[RPBE on rescaled r2SCAN geometries] Al in Fm-3m, freestanding NW (wire axis ∥ [100], D = 1.03 nm), 21 atoms per unit cell (remark: this method missed its lab check on elements' work functions): work function = 4.08 eV
[PBE0-D3(BJ)/SMD//B3LYP-D4] attack of HF in water that breaks the Si-Si bond of SiH(GeH3)2-SiH3 (a model cluster for SiGe), 3 additional explicit water molecules, 1 M etchant, direct pathway without adduct formation (remark: this method missed its lab check; the change with temperature is unreliable): base-10 logarithm of the per-bond Eyring rate in s⁻¹ at 80 °C and an etchant concentration of 1 mol L⁻¹ = -7.1
[DD-r2SCAN + one-dimensional multiphonon theory with HSE06 coupling] ZnGaInO4 in P2/m, point defect O_i, ordered-cation model, N↑ − N↓ equivalent to 1 μB at q = +1 and 0 μB at q = 0 (remark: other routes probably dominate; such values missed their lab check badly, and real capture can be far faster): electron-capture cross section of the +1 charge state at room temperature, direct multiphonon process = 2e-21 cm²
[r2SCAN] Ru in P63/mmc, S_Ru at the unstable stacking fault along the 1/3[1-100] slip path on (0001): Bader charge of S at the site nearest the fault plane = -0.59 e, nearest-neighbor distance of S on the site nearest the fault plane = 2.386 Å, Bader charge on S in the bulk-like region far from the fault = -0.54 e, nearest-neighbor distance of S far from the fault = 2.324 Å, defect relaxation volume away from the fault, in the bulk-like region = 1.6 Å^3
[r2SCAN on r2SCAN+rVV10 geometries] gaseous (tert-butyl)arsine (AsH2(tBu)), C atom (bonded to 3 H and C; one of 3 alike), isolated molecule: ground-state partial charge on C from Bader analysis = -0.04 e, Q_Bader of C (final state, incl. core-hole charge) = -1.13 e, initial-state ΔBE(C 1s) range across like atoms (max − min) = 0.07 eV
[transition-state theory on HSE06-D3(BJ)//r2SCAN+rVV10] otherwise H-covered Si(001)-(2×1) with SB steps (rebonded), reaction AsH2C(CH3)3(g) → AsHC(CH3)3* + H* (dissociative adsorption) at the two atoms of the upper terrace's last dimer (bare Si and bare Si), surface cell area 4.73 nm² (remark: r2SCAN+rVV10 missed its lab check on barriers): log10(k/s⁻¹) from the adsorbed state at 400 °C = 9.2, log10(k/s⁻¹) from the adsorbed state at 600 °C = 10.1, log10(k/s⁻¹) from the adsorbed state at 800 °C = 10.6, log10(k/s⁻¹) from the adsorbed state at 1000 °C = 11.0
[r2SCAN+rVV10] hydrogenated amorphous carbon (a-C:H) with 36% H (modelled as C96H54), one Kr atom, at one cell's lowest site, centred 2.34 Å from the nearest atom of the undisturbed glass, closest contact Kr to H 2.44 Å (remark: not checked against measurements; the glass is a bond-switching model): insertion energy (from the gas phase, negative when bound) = 0.54 eV, zero-point energy (ZPE) contribution to the energy of solution = 0.02 eV
[r2SCAN with HSE06 band edges] MgO in Fm-3m, Fe on Mg's site (remark: this method missed its lab check on levels): zero-phonon line (ZPL) for electron capture at q = +1 = 3.29 eV, E_rel (e⁻ capture at q = +1) = 1.13 eV, average vibrational quantum for electron capture by a centre of charge +1 = 77 meV, Huang–Rhys factor (lower bound) for electron capture in the +1 charge state = 14.8, classical barrier for nonradiative electron capture in the +1 charge state = 1.04 eV, emission FWHM at room temperature for electron capture in charge state +1 = 0.73 eV
[rev-vdW-DF2//r2SCAN+rVV10] Mo(110) with 0.9×10¹⁴ cm⁻² F adsorbed on the terrace, etch step *MoOF3 + *F → MoOF4(g) (the Mo is an adatom, and takes F from the terrace), surface unit cell of 1.12 nm² (remark: not checked against measurements; other bonds change too): ΔE_rxn including desorption of the products = 4.09 eV, E_rxn to the adsorbed product state = -0.12 eV, product desorption energy = 4.22 eV, energy cost of releasing the gaseous product from its lowest adsorbed form found = 3.61 eV
[LDA] antipolar orthorhombic Pbca HfO2 with cation fractions of 12.5% aluminum and 12.5% tantalum, zero stress, one Hf24Al4Ta4O64 special quasirandom structure (SQS) (remark: not checked against measurements): relative energy with respect to the ferroelectric Pca2_1 phase = 8.2 meV per formula unit
[B3LYP-D4/C-PCM] first saddle point along the Si–O bond-breaking path for Si(OSiH3)3-OH (SiO2 cluster model) + F⁻ in water, 3 further explicit waters, etchant at 1 mol/L, associative path; at this point: Si-F forms: Si–O_LG distance (LG: leaving group) = 1.632 Å, magnitude of the unstable-mode frequency = 125 cm⁻¹, r(Si–F, forming) = 2.285 Å, entering group–reaction centre–leaving group angle = 83 °
[r2SCAN on r2SCAN+rVV10 geometries] a-LaAlO3, reaction La-O + NH3 → La-NH2 + H-O of one molecule with one La-O bond, for cleavage of one typical La–O bond of length 2.59 Å, La center bound to 7 O, departing O bound to 1 Al and 3 La, angles at O of 92°, 99° and 102° to the bond (remark: not checked against measurements; a learned potential made the glass; other bonds change too; the search is unsure in glasses with a metal): relative energy ΔE of the reactant complex (free gas + empty glass = 0) = 0.53 eV
[RPBE//r2SCAN+rVV10] IrO2 (110) surface, no adsorbates, etch step ClF3(g) → ClF (near the surface, with no covalent bond to it) + 2 F (each on 1 Ir) (ClF3 breaking its Cl-F bond), surface unit cell of 1.20 nm² (remark: not checked against measurements; a structure isn't fully relaxed; its electronic state is in doubt): energy of the product relative to the separated reactants = -4.11 eV
[binary-encounter-Bethe (BEB) theory on Hartree-Fock orbitals with an ωB97M-V threshold] gaseous V(OMe)4, name: tetramethoxovanadium (remark: not checked against measurements; Hartree-Fock's electronic state may differ from DFT's): maximum total electron ionization cross section σ_max = 20.2 Å², electron energy at the ionization cross section maximum = 88 eV
[HSE06 on r2SCAN geometries] In-Ga-Zn oxide (amorphous, 2:1:2 metal atomic ratio), Ga atom (with a share of the trapped electrons; neighbours O at 1.86, 1.91 and 1.91 Å; nearest metal Ga at 2.57 Å; 1.65 Å from the defect) at an O vacancy (charge 0; the missing O was bonded to 2 Ga and 1 Zn; nearest metals Ga at 1.4 Å, Ga at 1.7 Å, Zn at 2.0 Å, Zn at 3.0 Å and In at 3.2 Å) (remark: such values missed their lab check; a learned potential made the glass): ⁷¹Ga quadrupole coupling constant (C_Q) = 14.1 MHz, asymmetry parameter of the nuclear quadrupole interaction = 0.62
[HSE06 on r2SCAN geometries] In-Ga-Zn oxide (amorphous, 1:4:1 metal atomic ratio), In atom (neighbours O at 2.10, 2.13, 2.14, 2.15 and 2.18 Å; nearest metal Ga at 2.98 Å; 7.6 Å from the defect) at an O vacancy holding one H (charge 0; as H on metal; the missing O was bonded to 1 In, 1 Ga and 2 Zn; nearest metals Zn at 1.7 Å, Zn at 1.9 Å, Ga at 2.2 Å, In at 2.4 Å and Ga at 3.5 Å) (remark: a learned potential made the glass; this form is never the stable one in HSE06): spin-up minus spin-down s-electron count in the atomic PAW sphere = 0.003 electrons, p component of the local spin magnetization in the PAW sphere = 0.001 electrons, local d spin magnetization in the PAW sphere = 0.001 electrons
[CCSD(T)//PBE0-D3(BJ)] gas-phase reaction GeCl3(NMe2) → GeCl3 + NMe2 (remark: not checked against measurements): bond dissociation energy at 298 K (as an enthalpy) = 316.3 kJ mol⁻¹
[r2SCAN with HSE06 band edges] HfZrO4 in P-1, interstitial N, an ordered alloy, in the growth that favours it most, with chemical potentials relative to the elements of -1.03 eV for N (remark: a lower state may be missing; not checked against measurements): formation energy at the VBM for charge state +3 = 0.43 eV, formation energy at the VBM for charge state +2 = 1.36 eV, formation energy at the VBM for charge state +1 = 3.19 eV, formation energy at the VBM for charge state 0 = 5.63 eV, formation energy at the VBM for charge state -1 = 8.04 eV, formation energy at the VBM for charge state -2 = 12.22 eV
[r2SCAN+rVV10] a-Si3N4 with 4.3 NH2/nm² and 4.3 NH/nm², reaction N-H* + PH3 → N-PH2* + H2, 1.16 nm² surface unit cell (remark: this method missed its lab check on barriers; its edge-sharing tetrahedra may be unusually reactive; one patch of a glass that a learned potential made; the slab has a lower form): activation energy Ea referenced to the adsorbed state = 2.38 eV, ΔE‡ relative to the separated reactants = 2.04 eV
[LAK on r2SCAN geometries] In-Ga-Zn oxide (amorphous, 10:1:1 metal atomic ratio), H atom (neighbours Ga at 1.63 Å (which has 3 O), In at 2.39 Å (5 O); nearest O at 2.76 and 2.83 Å) at an O vacancy holding one H (charge +1; as H on metal; the missing O was bonded to 2 In and 1 Ga; nearest metals Ga at 2.0 Å, In at 2.4 Å, In at 2.7 Å, In at 3.1 Å and In at 3.3 Å) (remark: such values missed their lab check, which had only other elements; a learned potential made the glass): C_Q (e²qQ/h) of ²H = 0.066 MHz, asymmetry parameter of the nuclear quadrupole interaction = 0.12
[ωB97M-V/C-PCM//B3LYP-D4 with no outer waters] aqueous half-reaction [PtCl(OH)3(H2O)2] + 2 H⁺ + 2 e⁻ ⇌ [PtCl(OH)(H2O)2] + 2 H2O (remark: the same calculation in ωB97M-V/SMD missed its lab check): standard redox potential (vs. SHE) = 1.15 V
[r2SCAN-D4//ωB97X-D3(BJ)] gaseous ScI2(OH), name: hydroxodiiodoscandium (remark: not checked against measurements): ionisation energy (vertical) = 8.97 eV, IE_ad (rearranged cation structure) = 8.75 eV, adiabatic electron affinity = 1.57 eV
[r2SCAN+rVV10] SF4 adsorbed on Si0.5Ge0.5(100)-(2×1), with one H on each dimer atom, coverage 0.82 per nm², intact (remark: not checked against measurements; one random arrangement of the alloy; at best metastable, as a reacted form is lower in r2SCAN+rVV10): adsorption energy, negative when adsorption is favourable = -0.31 eV
[ωB97M-V//ωB97X-D3(BJ)] gas-phase dissociative electron attachment e⁻ + ZnEt(NH2) → Zn(NH2) + C2H5⁻ (remark: not checked against measurements): thermochemical threshold Eth(0 K) = 3.24 eV
[optB88-vdW//rev-vdW-DF2] surface-bound NH on the Si-terminated (112) plane of tetragonal-phase MoSi2, 1.24 nm² surface supercell (remark: not checked against measurements; the surface itself rearranges; at best metastable in rev-vdW-DF2; a forced packing, past saturation): adlayer formation energy per adsorbate at 17.7/nm², with gaseous NH3 and H2 as reference states = 0.00 eV, adlayer formation energy per adsorbate at 19.4/nm², with gaseous NH3 and H2 as reference states = 0.31 eV
[CCSD(T)//ωB97X-D3(BJ)] gas-phase dissociation SiEt3 → SiEt2 + C2H5 (remark: not checked against measurements): bond dissociation energy D_0 = 2.50 eV
[RPBE] Ni in Fm-3m, interstitial H at the 1/2⟨110⟩ edge dislocation, Burgers vector 1/2⟨110⟩, line along ⟨112⟩, glide plane (111), one defect per 8.7 Å of line: nearest-neighbor distance of H in the bulk = 1.81 Å, Löwdin atomic charge on H (bulk) = -0.26 e, Hirshfeld μ(H), bulk site = 0.01 Bohr magnetons
[HSE06] inner-site Si_N defect in an isolated WSi2N4 monolayer (remark: the same atoms are lower as another defect; not checked against measurements): formation energy when neutral (from diamond-structure Si and N2 gas) = 7.35 eV
[r2SCAN] Te-doped GaN (P63mc, 1.39% of N sites substituted, 6.1×10²⁰ cm⁻³), neutral dopants in a periodic supercell, undoped r2SCAN lattice parameters, without SOC (remark: not checked against measurements): EF − E_CBM = 0.954 eV
[PBEsol] ZrO2 with the monoclinic P21/c structure, Pr acceptors on 6.25% of the cation sublattice, O-site vacancies (1.56%) providing charge compensation, zero stress, one Zr30Pr2O63 special quasirandom structure (SQS) (remark: not checked against measurements): smallest of the three pseudocubic lattice parameters = 5.152 Å, second-longest pseudocubic lattice parameter = 5.246 Å, largest of the three pseudocubic cell lengths = 5.310 Å
[transition-state theory on HSE06-D3(BJ)//r2SCAN+rVV10] amorphous HfO2 with 6.7 OH per 100 Å² of surface, reaction [C6H6N]* + HfCl4 → Cl* + [C6H6N]HfCl3 at a full inhibitor layer of aniline (bound by aniline + OH* → C6H6N* + H2O; 4.2 per nm²), at a gas pressure of 10 Pa, in a 1.19 nm² simulation cell (remark: not checked against measurements; from a constrained structure, not a true saddle; one patch of a glass that a learned potential made; with estimated vibrations): common logarithm of the forward reaction rate coefficient (per second, from the adsorbed state) at 250 °C = 0.9
[PBE0-D3(BJ)/SMD//B3LYP-D4] the aqueous cleavage of the Si-O bond of SiF3-OSiH3 (a cluster model of SiO2) by HF with HCl, 3 further explicit waters, etchant at 1 mol/L, its parts already together, associative path (remark: this method missed its lab check; in ωB97M-V/SMD it lies below a neighboring minimum, so is no barrier from that side): G(TS2) − G(separated reactants) for H transfer at 25 °C = 34.5 kJ mol⁻¹, ΔG(isolated reactants → TS3) at 25 °C with the Si-O bond forming in TS3 = 39.9 kJ mol⁻¹